First-principles data

BaLaPd4GeSi3 [P4/nmm] | PBEsol | ρ_calc: 7.39 g cm⁻³ | total DOS at the Fermi energy: 0.50 per eV per atom
FeCo₂Ni₂Zn [No. 123] | r²SCAN | ρ_calc: 8.71 g cm⁻³ | energy relative to competing phases: 78 meV atom⁻¹ | energy of cohesion: 4.24 eV per atom | total DOS at the Fermi energy: 0.65 per eV per atom
LiY₂SbO₆ [No. 14] | r²SCAN | ρ_calc: 5.66 g cm⁻³ | energy of cohesion: 5.83 eV per atom
Pb₆Nb₅Se₁₆ [No. 8], non-spin-polarized | r2SCAN+rVV10 | ρ_calc: 7.36 g cm⁻³ | energy of cohesion: 4.38 eV per atom | total DOS at the Fermi energy: 0.661 per eV per atom
GeSi11C12 [P3m1] | r2SCAN+rVV10 | ρ_calc: 3.49 g cm⁻³ | energy relative to competing phases: 31 meV atom⁻¹ | energy of cohesion: 6.50 eV per atom
RbAg(OH)₄ [No. 12] | r2SCAN+rVV10 | ρ_calc: 3.79 g cm⁻³ | energy relative to competing phases: 12 meV atom⁻¹ | energy of cohesion: 3.47 eV per atom
YBiSeS₂ [No. 160] | rev-vdW-DF2 | ρ_calc: 5.56 g cm⁻³ | energy relative to competing phases: 58 meV atom⁻¹
HfTa2MoRe4 [I4/mmm] | r²SCAN | ρ_calc: 17.71 g cm⁻³ | energy relative to competing phases: 61 meV atom⁻¹ | energy of cohesion: 7.62 eV per atom | total DOS at the Fermi energy: 0.24 per eV per atom
W₃Se₁₀ [No. 5] | r2SCAN+rVV10 | ρ_calc: 6.88 g cm⁻³ | energy relative to competing phases: 32 meV atom⁻¹ | energy of cohesion: 4.41 eV per atom
HfZrO₄ [No. 14] | r2SCAN+rVV10 | ρ_calc: 7.31 g cm⁻³ | energy relative to competing phases: 65 meV atom⁻¹ | energy of cohesion: 7.78 eV per atom
CaRhO₃ [No. 12] | r²SCAN | ρ_calc: 4.62 g cm⁻³ | energy relative to competing phases: 133 meV atom⁻¹ | energy of cohesion: 4.99 eV per atom | total DOS at the Fermi energy: 0.34 per eV per atom
InGaN₂ [No. 122] | r²SCAN | ρ_calc: 6.62 g cm⁻³ | energy of cohesion: 4.05 eV per atom